Simulation summary

Ni3Co (P4/mmm, no. 123) by vdW-DF2 → electronic density of states near the Fermi level (within about 0.2 eV) 1.134 states/eV per atom, mean Fermi speed 2.975 10⁵ m/s, DOS spin polarization near EF -72.51 %, largest on-site spin moment 1.683 μ_B [expt.: Ni3Co (Fm-3m): ordered moment 1.9 μB (for Co, neutron diffraction)]
Al2La3Mg (P4/mmm, no. 123), (1 1 0) slab, 5.3 Å film by mBEEF → electronic density of states near the Fermi level (within about 0.2 eV) 0.953 states/eV per atom
V2O3 (C2/m), (100) surface, 9.9 Å film by DFT (PBEsol) → electronic density of states near the Fermi level (within about 0.2 eV) 0.433 states/eV per atom
TlHg (Pm-3m, no. 221) by vdW-DF → electronic density of states near the Fermi level (within about 0.2 eV) 0.568 states/eV per atom, mean Fermi speed 10.29 10⁵ m/s
Mg4Pt5Al (P4/mmm) by v2-sregTM → electronic density of states near the Fermi level (within about 0.2 eV) 0.271 states/eV per atom
AlCuFeTi (F-43m, no. 216), (1 1 0) slab, 8.3 Å film by DFT (PBEsol) (remark: doubtful) → electronic density of states near the Fermi level (within about 0.2 eV) 0.754 states/eV per atom, DOS spin polarization near EF -8.18 %, largest on-site spin moment 1.065 μ_B
ZnRuZr2 (P4/mmm, no. 123), (1 1 0) slab, 9.2 Å film by DFT (r2SCAN) → electronic density of states near the Fermi level (within about 0.2 eV) 0.576 states/eV per atom
MoB, slab model of the (100) surface, about 8 Å thick by vdW-DF3-opt2 → electronic density of states near the Fermi level (within about 0.2 eV) 0.662 states/eV per atom
Sc2PTe2 (R-3m, no. 166), freestanding sheet, 3 layers by r²SCAN+D3(BJ) → electronic density of states near the Fermi level (within about 0.2 eV) 0.464 states/eV per atom
WRh4Pt4 (I4/mmm), (110) surface, 11.5 Å film by DFT (LDA) → electronic density of states near the Fermi level (within about 0.2 eV) 1.057 states/eV per atom
CoBa2N2 (C2/m, no. 12), (0 1 0) slab, 8.4 Å film by DFT (r2SCAN) (remark: doubtful: the cell isn't fully relaxed) → electronic density of states near the Fermi level (within about 0.2 eV) 0.271 states/eV per atom, DOS spin polarization near EF -41.72 %, largest on-site spin moment 1.172 μ_B
Cu2AuLa (R3m, no. 160) by optPBE-vdW → electronic density of states near the Fermi level (within about 0.2 eV) 0.628 states/eV per atom, mean Fermi speed 4.338 10⁵ m/s
MnCrSe4 (P2/m, no. 10), freestanding sheet, 1 layer by r²SCAN+rVV10 → electronic density of states near the Fermi level (within about 0.2 eV) 0.305 states/eV per atom, DOS spin polarization near EF 62.39 %, largest on-site spin moment 3.279 μ_B
Ni2Co2Ru3 (R-3m, no. 166), (10-11) slab, 8.9 Å film by BEEF-vdW → electronic density of states near the Fermi level (within about 0.2 eV) 1.689 states/eV per atom, DOS spin polarization near EF -16.56 %, largest on-site spin moment 1.772 μ_B
Y2ScIn2 (P4/mbm), (100) surface, 11.7 Å film by DFT (PBEsol) → electronic density of states near the Fermi level (within about 0.2 eV) 1.200 states/eV per atom
Pt4Rh4V (I4/mmm, no. 139), (1 0 0) slab, 8.1 Å film by DFT (r2SCAN) → electronic density of states near the Fermi level (within about 0.2 eV) 1.101 states/eV per atom
AgAu (P-3m1, no. 164), (0001) slab, 9.5 Å film by DFT (PBEsol) → electronic density of states near the Fermi level (within about 0.2 eV) 0.286 states/eV per atom
Hf2S3, (010) film, about 11 Å thick, with Te for the outermost S by DFT (r2SCAN) → electronic density of states near the Fermi level (within about 0.2 eV) 0.346 states/eV per atom
CoPt5 (Cmmm), (100) surface, 7.7 Å film by BEEF-vdW → electronic density of states near the Fermi level (within about 0.2 eV) 1.319 states/eV per atom, DOS spin polarization near EF -24.15 %, largest on-site spin moment 2.139 μ_B
Al2In2N3P (P3m1, no. 156) by hybrid DFT (HSE06) → electronic density of states near the Fermi level (within about 0.2 eV) 0.100 states/eV per atom
Sn4CuNi2 (R-3m, no. 166), (10-11) slab, 7.1 Å film by hybrid DFT (HSE06) → electronic density of states near the Fermi level (within about 0.2 eV) 0.368 states/eV per atom
AlAgYLa (P4mm, no. 99), (1 1 0) slab, 7.6 Å film by DFT (r2SCAN) → electronic density of states near the Fermi level (within about 0.2 eV) 0.864 states/eV per atom
Pt6Ba2SiAs (R-3m, no. 166), (11-20) slab, 13.4 Å film by DFT (PBEsol) → electronic density of states near the Fermi level (within about 0.2 eV) 0.343 states/eV per atom
Ir3HfCa2 (P6_3/mmc, no. 194), (10-10) slab, 4.9 Å film by DFT (PBEsol) → electronic density of states near the Fermi level (within about 0.2 eV) 0.795 states/eV per atom